First-principles data

Task: estimate the GGA-PBEsol result for InS (space group Fm-3m) (at 1.5 GPa).
Answer: bulk modulus B 75 GPa

Q: What does PET-OMat-S (machine-learned potential) give for MgAu2Ga (space group Fm-3m, no. 225)?
A: The wavenumber of the lowest-lying optical phonon at the Brillouin zone centre (negative if imaginary) is 62.00 cm^-1.

Q: What does HISS give for Ge6H14O5 (space group C2, no. 5) (at p = 3 GPa)?
A: The theoretical lowest direct bandgap is 4.988 eV.

Q: What does GGA-PBEsol give for ordered Sn0.0625Ge0.75Si0.1875 (space group Pm, no. 6)?
A: The formation energy per atom is 0.03 eV/atom.

Task: estimate the EV93 result for trirutile Ta2VO6 ((001) plane strained biaxially by +3%) (remark: not the ground state).
Answer: net magnetic moment μ 0.33 Bohr magnetons per atom

Task: estimate the LDA result for CaIn3 (space group Pm-3m) (remark: doubtful).
Answer: N(E) within ~0.2 eV of EF 0.441 states/eV per atom and average band velocity magnitude at EF 8.423 10⁵ m/s

Q: What does PET-OMat-S (machine-learned potential) give for YZr4O10 (space group I4/m, no. 87) ([110], [001] shear strain component = +3%)?
A: The strain energy per atom is 1.667 meV per atom and the τ_shear is 1.554 GPa.

Q: What does r²SCAN give for TlSnSbBr6 (space group P312, no. 149) (-3.6% (0001) biaxial strain, out-of-plane dimension fixed)?
A: The strain energy per atom is 14.89 meV per atom and the mean biaxial stress (tension positive) is -1.822 GPa.

Q: What does PET-OMAD-S (machine-learned potential) give for ordered Hf0.5Ti0.5As0.5Sb0.5 (space group P6_3mc, no. 186)?
A: The V/N is 20.3 A^3/atom.

Task: estimate the MS0 result for PbGe3C2 (space group P3m1) (-1.5% biaxial strain in the (11-20) plane).
Answer: N(E) within ~0.2 eV of EF 0.094 states/eV per atom, strain energy per atom 4.955 meV per atom and mean biaxial stress (tension positive) -3.078 GPa

Q: What does RPA@r2SCAN give for WP (space group Fm-3m, no. 225)?
A: The ΔE relative to Pnma is 811.7 meV per atom.

Task: estimate the r²SCAN result for ScAgNiGa (space group P6_3mc, no. 186).
Answer: N(E) within ~0.2 eV of EF 0.523 states/eV per atom

Q: What does TM give for Ga4N2PSb (space group Amm2, no. 38) (remark: doubtful: it includes the strain energy of another functional's geometry)?
A: The formation energy per atom is 0.00 eV/atom.

Q: What does PBEsol+DMFT give for Fe5Pt3 (space group P4/mmm, no. 123)?
A: The highest long-lived on-site d-electron moment in the paramagnetic (PM) phase is 2.290 μ_B and the largest instantaneous d-shell magnetic moment is 2.647 μ_B.

Q: What does SevenNet-0 (machine-learned potential) give for ordered K0.5Rb0.5CuC2 (space group P4/mmm, no. 123)?
A: The formation energy per atom is 0.19 eV/atom.

Q: What does SCAN give for W2Zr3N5 (space group P-6m2, no. 187)?
A: The theoretical electronic band gap is 0.00 eV.

Q: What does r²SCAN give for RbBe4As3 (space group P4/mmm)?
A: The bulk modulus B is 50 GPa.

Q: What does PBEsol+DMFT give for MnB4 (space group Immm, no. 71) ((100) plane strained biaxially by +2.4%)?
A: The theoretical electronic band gap is 0.00 eV.

Q: What does HSE give for Al2TiO5 (space group Pnnm, no. 58) ((010) plane strained biaxially by +2%)?
A: The theoretical electronic band gap is 5.58 eV.

Q: What does r²SCAN give for TaPd3Si5 (space group Imm2, no. 44) (at the lattice parameters of TaNi3Si5)?
A: The average nearest-neighbor distance is 2.332 Å and the avg. NN distance at the Pd site (8 neighbors) is 2.387 Å.

Q: What does PBE+U give for CdZnCr3O8 (space group P6_3mc, no. 186)?
A: The lattice parameter a is 5.963 Å and the lattice constant c is 9.861 Å.

Q: What does r²SCAN give for Ba2FePbO6 (space group Fm-3m, no. 225) (at p = 6 GPa) (remark: not the ground state)?
A: The lattice parameter a is 8.109 Å, the ρ is 7.894 g/cm^3, the average nearest-neighbor distance is 2.127 Å, the shortest Pb–X distance (X in the first shell) is 2.142 Å, the distance from lead to the furthest atom in its first coordination sphere is 2.142 Å and the ΔV/V0 is -3.835 %.

Task: estimate the HSE result for La4CoBiSb (space group Amm2, no. 38) (uniaxial [100] strain of -1.5%).
Answer: theoretical electronic band gap 0.00 eV

Q: What does r²SCAN give for Nb6FeRu (space group Pm-3, no. 200)?
A: The ρ is 8.958 g/cm^3, the average nearest-neighbor distance is 2.611 Å, the lattice parameter a is 5.097 Å and the avg. NN distance at the Ru site (12 neighbors) is 2.853 Å.

Task: estimate the PET-OMat-S (machine-learned potential) result for Mn2Fe3Tl4 (space group P-3m1) (at 12 GPa).
Answer: V/N 15.1 A^3/atom

Task: estimate the SCAN result for TaAlGe (space group I4mm, no. 107) (at the lattice parameters of WAlGe).
Answer: N(E) within ~0.2 eV of EF 0.722 states/eV per atom and average band velocity magnitude at EF 3.945 10⁵ m/s

Q: What does M11 give for Pb3ZnSSe3 (space group Amm2) (at 1.5 GPa)?
A: The theoretical lowest direct bandgap is 5.064 eV.

Task: estimate the LDA result for La4SnAsTe2 (space group P2/m, no. 10) (remark: doubtful: it includes the strain energy of another functional's geometry).
Answer: formation energy per atom -1.42 eV/atom

Task: estimate the BLYP result for WC (space group P63/mmc).
Answer: formation energy per atom 0.00 eV/atom
Experiment gives WC (P-6m2) a formation enthalpy of -40.2 kJ/mol (298 K).

Task: estimate the GGA-PBEsol result for Mg2HfGeO6 (space group R3, no. 146) (R3-type order, 100% pairs of dissimilar atoms).
Answer: V/N 10.4 A^3/atom

Task: estimate the r2SCAN+D3(BJ) result for C20H8N2S4 (space group P21) (remark: doubtful: it relaxed to a cell whose proportions differ from the given one's by over 8%; without LO-TO splitting).
Answer: highest-frequency Γ mode without LO–TO splitting 3245 cm^-1

Task: estimate the PBEsol+D3(BJ)-ATM result for 1T-NbTe2 (space group P-3m1, no. 164) (uniaxial [11-20] strain of -0.8%).
Answer: N(E) within ~0.2 eV of EF 0.618 states/eV per atom, average band velocity magnitude at EF 4.910 10⁵ m/s, strain energy per atom 0.467 meV per atom and uniaxial stress (tension positive) -0.877 GPa